Al<sub>7</sub>BSb<sub>8</sub> (space group Imm2, No. 44) by HSEsol (remark: doubtful: it includes the strain energy of another functional's geometry) -> AlSb–BSb mixing energy (P42/mnm endmembers as reference) 68.83 meV atom⁻¹
AlBSb<sub>2</sub> (space group I-42d, No. 122) by WC (remark: doubtful: it includes the strain energy of another functional's geometry) -> AlSb–BSb mixing energy (P42/mnm endmembers as reference) 179.9 meV atom⁻¹